DFT results

At the DFT-r2SCAN level, trigonal Al1 La1 Np1 O6 (space group P-31c) shows a hole mass (along c) of 27 m_e.
At the DFT-r2SCAN level, trigonal Cd1 O2 S2 Sr2 Zn1 (space group P3m1) shows a hole mass (in the ab plane) of 0.93 m_e and a hole mass (along c) of 12 m_e.
At the DFT-r2SCAN level, monoclinic MnHC2O3 (space group P2_1/c) shows a hole mass (along b) of 2.6 m_e, a hole mass (at 17° from [101]) of 3.0 m_e and a hole mass (at 28° from a) of 23 m_e.
According to DFT-r2SCAN, tetragonal Ge4 N6 Sr11 (space group P4/nbm) has a hole mass (in the ab plane) of 0.59 m_e.
According to r2SCAN+rVV10, C18H26Lu2N2O20 (space group P-1) has a hole mass (at 19° from [110]) of 10 m_e, a hole mass (at 22° from [1−11]) of 29 m_e and a hole mass (at 4° from [1−1−1]) of 49 m_e.
At the DFT-r2SCAN level, orthorhombic Gd2 O6 Te1 (space group P2_12_12_1) shows a hole mass (along c) of 13 m_e, a hole mass (along a) of 20 m_e and a hole mass (along b) of 20 m_e.
At the r2SCAN+U level, rhombohedral Ca1 F6 Mn1 (space group R-3) shows a hole mass (in the ab plane) of 7.3 m_e and a hole mass (along c) of 6.9 m_e.
According to DFT-r2SCAN, monoclinic Au1 S2 Sc1 (space group C2/m) has a hole mass (at 8° from the normal to the bc plane) of 0.29 m_e, a hole mass (along b) of 1.2 m_e and a hole mass (at 8° from c) of 3.5 m_e.
At the r2SCAN+rVV10 level, triclinic C14H8N2O8 (space group P-1) shows a hole mass (at 4° from [011]) of 0.97 m_e and a hole mass (at 4° from the normal to the bc plane) of 19 m_e.
According to DFT-r2SCAN, orthorhombic K2 Si1 Zn1 (space group Cmcm) has a hole mass (along c) of 0.80 m_e, a hole mass (along a) of 0.97 m_e and a hole mass (along b) of 2.5 m_e.
At the DFT-r2SCAN level, hexagonal N2 Se1 Th2 (space group P6_3/mmc) shows a hole mass (in the ab plane) of 0.66 m_e and a hole mass (along c) of 20 m_e.
At the r2SCAN+rVV10 level, trigonal indium selenoiodide (space group P3m1) shows a hole mass (in the ab plane) of 2.1 m_e and a hole mass (along c) of 0.44 m_e.
At the r2SCAN+rVV10 level, t-barium tetrafluorostannate shows a hole mass (in the ab plane) of 1.7 m_e.
At the DFT-r2SCAN level, BaRhV2O8 (space group P-3) shows a hole mass (in the ab plane) of 4.8 m_e.
At the r2SCAN+U level, monoclinic Mg1 O5 Si1 V1 (space group Cc) shows a hole mass (at 4° from the normal to the bc plane) of 2.4 m_e, a hole mass (along b) of 4.9 m_e and a hole mass (at 4° from c) of 28 m_e.
At the r2SCAN+rVV10 level, orthorhombic KCaAsO4·8H2O (space group Amm2) shows a hole mass (along c) of 5.0 m_e, a hole mass (along b) of 13 m_e and a hole mass (along a) of 34 m_e.
According to r2SCAN+rVV10, monoclinic O3 Pd1 Te1 (space group C2/m) has a hole mass (at 14° from the normal to the bc plane) of 1.2 m_e, a hole mass (along b) of 2.3 m_e and a hole mass (at 14° from c) of 3.6 m_e.
According to r2SCAN+U, trigonal Br9 Li2 Rb3 U1 (space group P-3m1) has a hole mass (in the ab plane) of 2.8 m_e and a hole mass (along c) of 7.3 m_e.
According to DFT-r2SCAN, CaTa2O6 (space group P-31m) has a hole mass (in the ab plane) of 4.0 m_e and a hole mass (along c) of 2.8 m_e.
At the DFT-r2SCAN level, rhombohedral O12 Pm6 Re1 (space group R-3) shows a hole mass (in the ab plane) of 27 m_e and a hole mass (along c) of 6.8 m_e.
According to r2SCAN+rVV10, orthorhombic Ba4 Cl6 Se1 (space group Imm2) has a hole mass (along a) of 1.8 m_e.
According to r2SCAN+rVV10, triclinic C12H12F12 (space group P-1) has a hole mass (at 2° from c) of 4.0 m_e and a hole mass (at 2° from the normal to the ac plane) of 36 m_e.
At the DFT-r2SCAN level, monoclinic Ca1 Cu3 O14 P4 (space group P2_1/c) shows a hole mass (at 10° from [101]) of 3.5 m_e and a hole mass (at 5° from [10−1]) of 19 m_e.
According to DFT-r2SCAN, monoclinic As1 Br1 Ce1 O4 (space group C2/m) has a hole mass (along c) of 0.44 m_e.